1. Li3As [P6/mmm], neutral vacancy on the Li sublattice (VLi) (6-fold site), 32-atom cell, As-rich: GGA-PBE defect formation enthalpy ΔHf 1.04 eV
2. (11-20) Al3BiAsSb surface [P3m1], 6.4 Å film: LDA (remark: doubtful: the gap is so narrow that the bands may be crossed or inverted) computed direct gap Eg,dir 0.163 eV
3. (010) monoclinic CoAs2 surface, 11.6 Å film: GGA-PBE (remark: doubtful: it includes the strain energy of another functional's geometry) specific surface energy 1.24 J/m^2
4. NiTi, (010) slab, about 10 Å thick, with Co for the outermost Ni: LDA (VWN) density of electronic states g(E) within roughly 0.2 eV on either side of the Fermi level 1.090 states/eV per atom
5. (100) RhO2 surface [P4_2/mnm], 11.2 Å film: GGA-PBEsol work function φ 6.38 eV
6. (0001) HfZr3 surface [P6_3/mmc], 10.2 Å film: PW91 density of electronic states g(E) within roughly 0.2 eV on either side of the Fermi level 1.459 states/eV per atom
7. (110) In surface [Im-3m], 8.1 Å film: LDA (remark: doubtful) density of electronic states g(E) within roughly 0.2 eV on either side of the Fermi level 0.493 states/eV per atom
8. NiAs-type MgS, Mn at the Mg position (MnMg), 1 in 18: GGA-PBEsol ΔE_sub 2.09 eV
9. (11-20) LiAlPI surface [R3m], 6.3 Å film: LDA (remark: doubtful: the cells may differ in a second way, such as a distortion that only some of them made, so their differences needn't come from the stated change) electron affinity (EA) 3.67 eV
10. marcasite-type OsAs2, Sb at the As position (SbAs), 1 in 16: rev-vdW-DF2 (remark: doubtful: it includes the strain energy of another functional's geometry) ΔE_sub 0.58 eV
11. Ga2AlPAs2 [I-4m2]: r²SCAN (remark: doubtful: it includes the strain energy of another functional's geometry) formation energy per atom -0.52 eV/atom
12. CuPt-ordered InGaSb2: GGA-PBEsol formation energy per atom -0.09 eV/atom
13. (010) MnP-type PdSi surface [Pnma], 3.5 Å film: GGA-PBEsol work function φ 4.66 eV
14. PdAuSn6Bi2 [P2], (001) surface, 5.9 Å film: LDA work function φ 3.99 eV
15. α-Ti [P63/mmc], (0001) surface, 16.2 Å film: GGA-PBEsol computed band gap 0.00 eV [observed: bulk Ti (P63/mmc): band gap 0 eV (a metal, no gap)]
16. RuCoGaAl [P4mm]: GGA-PBE a-axis lattice constant 2.958 Å, lattice parameter c 5.856 Å, calculated density 8.320 g/cm3, average distance from each atom to its closest neighbor 2.535 Å, shortest interatomic contact 2.516 Å